[rev-vdW-DF2//r²SCAN+rVV10] fluorinated (110)-oriented rutile SnO2 with a surface fluorine concentration of 9.3 atoms nm⁻², reaction Sn* + NH3(g) → Sn(NH3)* at a top Sn atom (originally bonded to 5 O and 1 F), 1.29 nm² cell (remark: not checked against measurements; a state may be metastable; sensitive to the slab's thickness): energy change on ligand uptake = -0.92 eV
[optB88-vdW//rev-vdW-DF2] CH3CHCH2 adsorbed on Si-terminated IrSi(011) (axes b < a < c) with 15.3 Si per nm² adsorbed beforehand, 1.57 nm² cell (remark: the same calculation in rev-vdW-DF2 missed its lab check on clean surfaces; the surface itself rearranges; the layer is metastable): adsorption energy (negative values indicate binding) = -1.85 eV, adsorption energy difference from the bare surface (positive if weaker) = -0.75 eV
[r²SCAN] zincblende SiGe, Cd_Si, an ordered alloy, net spin 1 μB at charge -1 and 0 μB at charge -2 (remark: less sure for a partly filled level; from an extrapolated curve; such values missed their lab check): energy released on relaxing charge state -1 from the equilibrium geometry of charge state -2 to its own = 0.04 eV, Huang–Rhys factor S for relaxation in charge state -1 from the geometry of charge state -2 = 2.1
[r²SCAN] amorphous InGaZnO_x (In/Ga/Zn molar ratio 1/4/1), O atom (neighbours Ga at 1.92 Å (which has 4 O), Zn at 1.95 Å (4 O), Ga at 2.00 Å (5 O), Ga at 2.01 Å (4 O); 2.87 Å from the defect) at an O vacancy (charge 0; the missing O was bonded to 2 Ga; nearest metals Ga at 1.7 Å, Ga at 1.7 Å, Zn at 2.7 Å, Ga at 2.9 Å and Zn at 3.1 Å) (remark: not checked against measurements; a learned potential made the glass; with the core hole its sign may differ): ΔE_B(O 1s, initial state) with respect to the pristine-film O average = 0.72 eV, initial-state ΔBE(O 1s) vs. the same atom without the defect = 0.40 eV